Calculated properties

In2Al4N3As3 (P3m1)
functional: PET-OMat-S (machine-learned potential)
formation energy: -0.3 eV/atom

Cd2SnSe3S (Cm), Cm order with 50% unlike pairs
functional: TASK
calculated band gap: 1.0 eV